* C16H16N2Te4 (space group P-1): r2SCAN (remark: doubtful) mean electronic relative permittivity 5.547, long-wavelength refractive index (mean over directions) 2.355
* LiGeBiSe3 (space group P3m1): LDA (remark: doubtful) mean electronic relative permittivity 18.45, long-wavelength refractive index (mean over directions) 4.295
* SrLaPSe (space group R3m): PBEsol (remark: doubtful) mean electronic relative permittivity 9.020, long-wavelength refractive index (mean over directions) 3.003
* ZnInPS (space group R3m): N12 (remark: doubtful) mean electronic relative permittivity 7.461, long-wavelength refractive index (mean over directions) 2.731